## Fe4Co3 [R-3m], (0001) surface, 5.7 Å film
PET-OMat-S (machine-learned potential) results
surface energy: 2.48 J/m²

## HgP2(100) [Pna21, #33], slab thickness = 19.6 Å
HISS results
remark: doubtful: it includes the strain energy of another functional's geometry
surface energy: 0.40 J/m²